Computed values

* Ti3CN2 (110) (Cmcm), 8.0 Å thin film: DFT (r2SCAN) nearest-neighbor distance averaged over all atoms 2.000 Å, height difference between the highest and lowest nuclei in the film 7.503 Å, minimum atomic pair distance r_min 1.919 Å
* KTlS (100) (P2_1/m), 5.6 Å thin film: hybrid DFT (HSE06) nearest-neighbor distance averaged over all atoms 2.956 Å, height difference between the highest and lowest nuclei in the film 3.168 Å, minimum atomic pair distance r_min 2.883 Å
* Y2Pt2Bi (100) (P4/mbm), 15.8 Å thin film: DFT (r2SCAN) nearest-neighbor distance averaged over all atoms 2.880 Å, height difference between the highest and lowest nuclei in the film 13.96 Å, minimum atomic pair distance r_min 2.804 Å
* MnAl3 (100) (P4_2/mnm), 12.4 Å thin film: DFT (r2SCAN) nearest-neighbor distance averaged over all atoms 2.428 Å, height difference between the highest and lowest nuclei in the film 11.54 Å, minimum atomic pair distance r_min 2.393 Å
* Nb6Mn5Ru (001) (Immm), 19.4 Å thin film: DFT-PBEsol nearest-neighbor distance averaged over all atoms 2.575 Å, height difference between the highest and lowest nuclei in the film 17.36 Å, minimum atomic pair distance r_min 2.426 Å
* Ba2Ag (100) (I4/mmm), 12.2 Å thin film: DFT (r2SCAN) nearest-neighbor distance averaged over all atoms 3.434 Å, height difference between the highest and lowest nuclei in the film 10.36 Å, minimum atomic pair distance r_min 3.370 Å
* Cs2TeCl4Br2 (I4/mmm), (100) surface, 11.3 Å film: hybrid DFT (HSE06) nearest-neighbor distance averaged over all atoms 2.830 Å, height difference between the highest and lowest nuclei in the film 11.25 Å, minimum atomic pair distance r_min 2.498 Å
* Au8Zn2Sn (100) (C2/m), 7.1 Å thin film: DFT (r2SCAN) nearest-neighbor distance averaged over all atoms 2.617 Å, height difference between the highest and lowest nuclei in the film 4.981 Å, minimum atomic pair distance r_min 2.498 Å